Ga<sub>5</sub>InSb<sub>6</sub> (P2, monoclinic), P<sub>Sb</sub> defect (next to 3 Ga and 1 In), substitution level 1/12; GGA-PBEsol; substitution energy: -0.20 eV